Calculated properties

[DFT-PBEsol] Y2GaTe (C2/c, #15), substitutional Si impurity at the Ga site, 1 in 10: substitutional energy = -0.5 eV
[MACE-MPA-0 (machine-learned potential)] Nb7Rh (R-3m, #166), neutral Rh vacancy, 32-atom cell, Nb-rich: E_f = 2.5 eV
[DFT-PBEsol] BaMgAu, (101) slab, about 12 Å thick (on the ordered crystal's own axes), with Ge for the outermost Au: avg. NN distance r_NN = 2.912 angstrom, height difference Δz between the highest and lowest atoms = 10.70 angstrom, distance from a substituted site to the nearest host atom in the film = 2.603 angstrom
[DFT-HSE06] BaLa2Zn3 (P4/mmm, #123), (110) surface, 10.7 Å film (remark: doubtful): D(E) averaged from about 0.2 eV below to about 0.2 eV above E_F = 0.640 states/eV per atom
[DFT-PBEsol] Ca2AgN (Cmcm, #63): cell volume per atom = 20 Å³/atom
[OFR2] baryte (barium sulphate), neutral O vacancy (site 2 of 3), 48-atom cell, from the pure elements (remark: doubtful: it includes the strain energy of another functional's geometry): E_f = 2.7 eV
[DFT-r2SCAN] MgSc2Hf (P4/mmm), neutral Hf-on-Mg antisite, 48-atom cell: mean radial shift ⟨Δr⟩ of the defect's first neighbours (negative if inward) = -0.035 angstrom, largest host-atom relaxation distance = 0.039 angstrom
[DFT-PBEsol] NaTlO2 (I4_1/amd, #141), (101) surface, 4.3 Å film: theoretical min. direct gap = 1.691 eV
[DFT-r2SCAN] Sc3IrGa5 (P-62m) (remark: doubtful): D(E) averaged from about 0.2 eV below to about 0.2 eV above E_F = 0.316 states/eV per atom
[GFN1-xTB (tight binding)] Al5NP4 (Imm2, #44): cell volume per atom = 20 Å³/atom
[DFT-PBEsol] ZrNb2N3 (R32, #155), neutral Nb vacancy (site 2 of 2), 48-atom cell: D(E) averaged from about 0.4 eV below to about 0.4 eV above E_F = 0.317 states/eV per atom
[DFT (LDA)] CaScTiPt2 (I-4m2), (100) surface, 13.1 Å film (remark: doubtful: it includes the strain energy of another functional's geometry): surface formation energy = 1.5 J m⁻²
[PBEsol+DMFT] Y2Fe2CSn2 (C2/m, #12): theoretical bandgap energy = 0.0 eV
[HSEsol] TiAl2 (I4_1/amd, #141), substitutional Au impurity at the Al site (next to 8 Al and 4 Ti), 1 in 16: D(E) averaged from about 0.4 eV below to about 0.4 eV above E_F = 0.329 states/eV per atom
[OFR2] CaIrGaAl (C2/m, #12), (001) surface, 14.2 Å film: D(E) averaged from about 0.2 eV below to about 0.2 eV above E_F = 0.449 states/eV per atom
[PET-OMat-S+D3(BJ) (machine-learned potential)] CsAgAu2Se2 (C2/m, #12), neutral Ag vacancy, 36-atom cell, from the pure elements (remark: doubtful: it relaxed to a cell whose proportions differ from the given one's by over 8%): E_f = 0.5 eV